Simulation summary

Calculations on boundary diffusion of Si in fcc Al along the Σ11 (332)[1-10] symmetric tilt boundary with RPBE (remark: the same calculation in r2SCAN missed its lab check) yield an E_segr vs the solute in its ground-state site in bulk Al (<0 = bound) of -0.24 eV.